With r²SCAN, we obtain for TiPtCo$_{2}$ in P2$_{1}$/m, #11 an a-axis lattice constant of 4.716 Å, a unit cell dimension b of 4.274 Å, a unit cell dimension c of 5.219 Å, a D$_{calc}$ of 11.42 g/cm3, a mean distance to the closest neighbouring atom of 2.457 Å and a cell angle beta (conventional cell) of 94.00 degrees.

With r²SCAN, we obtain for ZrPd$_{2}$CoSi$_{4}$ in Pm, #6 an a-axis lattice constant of 5.707 Å, a unit cell dimension b of 3.672 Å, a unit cell dimension c of 5.813 Å, a D$_{calc}$ of 6.618 g/cm3, a mean distance to the closest neighbouring atom of 2.359 Å and a cell angle beta (conventional cell) of 101.7 degrees.